DFT results

| formula | symmetry | case | theory | remark | formation energy E$_f$ [eV] |
|---|---|---|---|---|---|
| hexagonal CaPd$_4$Al$_6$ | No. 187 | neutral Pd$_{i}$, 33 atoms per supercell, pure elements as reference | hybrid DFT (HSE06) | doubtful: it includes the strain energy of another functional's geometry | 0.1 |
| tetragonal Ti$_2$Pd$_9$Ge | No. 123 | neutral Ge$_{Ti}$, 48 atoms per supercell, pure elements as reference | DFT (PBEsol) | - | 1.0 |
| orthorhombic Sc$_4$TeSe$_3$ | No. 47 | neutral O$_{i}$, 32 atoms per supercell, pure elements as reference | DFT (r2SCAN) | - | -4.3 |
| tetragonal Rh$_4$Pt | No. 87 | neutral Pt$_{Rh}$, 30-atom supercell, Pt-rich conditions | DFT (PBEsol) | - | 0.0 |
| trigonal La$_3$RhAg$_2$In$_3$ | No. 157 | neutral V$_{Ag}$, 27 atoms per supercell, pure elements as reference | DFT (PBEsol) | - | 1.0 |
| Y2Cu3GaGe4 | P-4m2 | neutral Ge-on-Cu antisite (4-fold site), 30-atom cell, from the pure elements | MACE-MPA-0 (machine-learned potential) | - | 1.6 |
| orthorhombic PtNi$_5$Al$_6$ | No. 47 | neutral V$_{Al}$ (next to 6 Al and 8 Ni), 24 atoms per supercell, pure elements as reference | r2SCAN+rVV10 | - | 2.9 |
| rhombohedral Cd$_7$S$_4$Se$_3$ | No. 160 | neutral V$_{Se}$ (site 3 of 3), 42 atoms per supercell, pure elements as reference | DFT (PBEsol) | - | 2.6 |
| tetragonal YRhAl$_5$ | No. 123 | neutral Al$_{Y}$, 56 atoms per supercell, pure elements as reference | hybrid DFT (HSE06) | doubtful: it includes the strain energy of another functional's geometry | 3.5 |
| BaSrZnAl | R3m | neutral Ba-on-Sr antisite, 28-atom cell, from the pure elements | DFT (r2SCAN) | - | 0.0 |
| Ba2Au3Sn4As | P-4m2 | neutral Ba vacancy, 30-atom cell, from the pure elements | r2SCAN+SOC | doubtful: it includes the strain energy of another functional's geometry | 3.7 |
| tetragonal YZnSbO | No. 129 | neutral V$_{Sb}$, 32 atoms per supercell, pure elements as reference | SevenNet-0 (machine-learned potential) | - | 0.8 |
| zinc-blende InP | - | neutral V$_{In}$, 32-atom supercell, In-rich conditions | DFT (PBEsol) | - | 4.4 |
| tetragonal ZnAl$_2$Se$_4$ | No. 111 | neutral Al$_{i}$, 56 atoms per supercell, pure elements as reference | DFT (PBEsol) | doubtful | 2.9 |
| cubic TiWMoAl | No. 216 | neutral Ti$_{Al}$, 32 atoms per supercell, pure elements as reference | DFT (PBEsol) | - | -0.5 |
| monoclinic Ga$_2$AlBAs$_4$ | No. 8 | neutral V$_{As}$ (site 4 of 4), 48 atoms per supercell, pure elements as reference | DFT (r2SCAN) | - | 3.9 |
| Sc3PdAg3O8 | C2/m | neutral Sc vacancy (site 1 of 2), 30-atom cell, from the pure elements | PET-OMat-S (machine-learned potential) | - | 11.4 |
| hexagonal Zr$_2$S | No. 194 | neutral V$_{Zr}$, 24-atom supercell, S-rich conditions | DFT-LDA | doubtful: it includes the strain energy of another functional's geometry | 1.6 |
| orthorhombic Fr$_2$AsP$_2$ | No. 69 | neutral V$_{P}$, 30 atoms per supercell, pure elements as reference | DFT (r2SCAN) | - | 1.7 |
| trigonal TiTaGe | No. 157 | neutral V$_{Ta}$, 27 atoms per supercell, pure elements as reference | r2SCAN+SOC | doubtful: it includes the strain energy of another functional's geometry | 2.0 |
| monoclinic ScCoTiSi$_2$ | No. 12 | neutral Ti$_{Si}$ (3-fold site), 30 atoms per supercell, pure elements as reference | PET-OMat-S (machine-learned potential) | - | 2.0 |
| spinel CdIn$_2$Se$_4$ | No. 227 | neutral In$_{Cd}$, 28 atoms per supercell, pure elements as reference | hybrid DFT (HSE06) | doubtful: it includes the strain energy of another functional's geometry | 0.9 |
| CaLa2Cu2Al7 | C2/m | neutral Cu-on-La antisite, 36-atom cell, from the pure elements | AM05 | doubtful: it includes the strain energy of another functional's geometry | 2.3 |
| monoclinic SnGe$_3$SeTe$_3$ | No. 6 | neutral Se$_{Te}$ (site 1 of 3), 32 atoms per supercell, pure elements as reference | hybrid DFT (HSE06) | doubtful: it includes the strain energy of another functional's geometry | -0.1 |
| cubic Y$_4$AsSe$_3$ | No. 221 | neutral Y$_{i}$, 32 atoms per supercell, pure elements as reference | hybrid DFT (HSE06) | doubtful: it includes the strain energy of another functional's geometry | 6.0 |
| tetragonal BaMg$_6$Sn$_2$ | No. 123 | neutral V$_{Ba}$, 36 atoms per supercell, pure elements as reference | PET-OMAD-S (machine-learned potential) | - | 3.0 |
| orthorhombic CaPdCd | No. 62 | neutral Ca$_{Cd}$, 24 atoms per supercell, pure elements as reference | PET-OMAD-S (machine-learned potential) | - | 0.3 |
| triclinic Pt$_4$SSe$_5$Te$_2$ | No. 1 | neutral Se$_{i}$, 24 atoms per supercell, pure elements as reference | hybrid DFT (HSE06) | doubtful: it includes the strain energy of another functional's geometry | 2.0 |
| MnGaAl | P42/mmc | neutral Mn-on-Al antisite, 24-atom cell, from the pure elements | PET-OMat-S (machine-learned potential) | - | 1.3 |
| orthorhombic Y$_4$CoGa$_3$ | No. 25 | neutral V$_{Ga}$ (site 1 of 3), 32 atoms per supercell, pure elements as reference | DFT (r2SCAN) | - | 2.2 |
| Mg4NiAu2 | R-3m | neutral Au-on-Ni antisite, 28-atom cell, from the pure elements | hybrid DFT (HSE06) | doubtful: it includes the strain energy of another functional's geometry | -0.7 |
| Sr2MgPd4Sb3 | P-4m2 | neutral Sb vacancy (4-fold site), 30-atom cell, from the pure elements | OFR2 | doubtful: it includes the strain energy of another functional's geometry | 3.8 |